Compound, Case, Functional, Remark, Result
"crystalline W3TiN4/a-HfO2 gate stack, with 7 O/nm² at the interface", -, r²SCAN, a learned potential made the glass, work function of the metal surface exposed by separating the interface 6.422 eV
face-centered cubic Ag(111) on a tetragonal YPO4(110) substrate, -, r2SCAN+rVV10 with HSE06 band edges, this method failed a lab check: a barrier's change between two metals on one substrate, electron Schottky barrier 3.27 eV; hole Schottky barrier 4.60 eV
tetragonal ZnSnAs2(110) deposited on cubic CuI(110), -, HSE06, not checked against measurements, VBO (film relative to the substrate) 0.21 eV; CBO (film relative to the substrate) -1.67 eV
β-Al0.25In0.25Ga1.5O3/β-In0.25Ga1.75O3 on β-In0.25Ga1.75O3(−201), -, a dielectric-dependent hybrid with spin–orbit coupling, this method failed a lab check: barrier for holes, VBO (first layer relative to the second layer) 0.020 eV
chalcopyrite-type ZnSnSb2(110) deposited on chalcopyrite CuInTe2(110), -, r2SCAN+rVV10 with dielectric-dependent hybrid r2SCAN band edges, not checked against measurements, VBO (film relative to the substrate) 0.35 eV; CBO (film relative to the substrate) -0.11 eV
Ni(111) on Pd-ended PdCoO2(0001) (delafossite structure), -, r2SCAN+rVV10, -, ideal work of separation 4.32 J/m^2; adhesion energy Wad (capped at twice the metal's surface energy) 4.32 J/m^2; contact angle 42 deg; interfacial distance 2.16 angstrom
R3m MoS2(0001) on Fm-3m BaF2(111), -, r2SCAN+rVV10, -, ideal work of separation 0.26 J/m^2; minimum interfacial distance 2.93 angstrom; interface dipole potential step ΔV 0.11 eV
B1 MgO(100)/orthorhombic Zn2SnO4(010) [spinel (110)] stack, -, r2SCAN+rVV10, -, ideal work of separation 1.32 J/m^2; minimum interfacial distance 2.05 angstrom; interface dipole potential step ΔV -1.46 eV
1L-HfS3/1L-InSe, -, r2SCAN+rVV10 with HSE06 band edges, this method failed a lab check: barrier for holes, VBO (bottom layer relative to the top layer) 0.087 eV
Pd(001)/GaN(0001) contact with an interfacial H interstitial, areal density 1.42 × 10¹⁴ cm⁻², r²SCAN, a lone dopant may differ; an idealized interface; this method failed its lab check on Si and Ge, "energy of the interstitial configuration in the interior of the GaN layer, measured from the primary interface site 2.50 eV; ΔE (interface interstitial minus main interface site) 0.00 eV; energy change on moving from the main interface site to an interstitial site in the bulk of palladium 0.13 eV"
ZnSe0.9375Te0.0625/Ge on Ge(110), -, HSE06 with spin–orbit coupling, -, VBO (first layer relative to the second layer) -1.395 eV; computed energy gap of the first layer 2.186 eV; computed energy gap of the second layer 0.716 eV
orthorhombic LaScO3(100)/α-Al(110) stack, -, r2SCAN+rVV10, an idealized interface; this method failed its lab check, high-frequency (clamped-ion) inverse interface capacitance 0.3 m²/F; extra SiO₂-equivalent thickness with electronic screening only 0.1 angstrom
"Lu3Si5 on Si(111), with segregated Se", -, r²SCAN, -, interface energy E_int 0.24 J/m^2
Pm-3m YMg(110) on Cc Cu2GeSe3(010), -, r2SCAN+rVV10, -, minimum interfacial distance 2.70 angstrom; interface dipole potential step ΔV -1.17 eV
crystalline MoW on amorphous HfSiO4 with 7 O/nm² between them, -, r²SCAN, a learned potential made the glass, work function of the metal surface exposed by separating the interface 5.283 eV; unrelaxed interfacial separation energy per unit area 1.244 J/m^2
Ag(001) on Cu2O(111) (cuprite structure), -, r2SCAN+rVV10, -, interfacial distance 1.61 angstrom